{"formula": "monoclinic ordered Ge0.25Si0.75O2", "sg": "C2", "xc": "DFT (PBEsol)", "cell volume per atom [Å3/atom]": 13.1}
{"formula": "hexagonal GaB5N3P3", "sg": "P-6m2", "xc": "optB88-vdW", "cell volume per atom [Å3/atom]": 13.5}
{"formula": "cubic ordered Ba0.5Sr0.5TiO3", "sg": "Fm-3m", "case": "-2.4% biaxial strain in the (001) plane", "xc": "rigid-ion Morse (force field)", "cell volume per atom [Å3/atom]": 12.2}
{"formula": "PbCdS2", "sg": "P3m1", "xc": "DFT-LDA", "cell volume per atom [Å3/atom]": 27.9}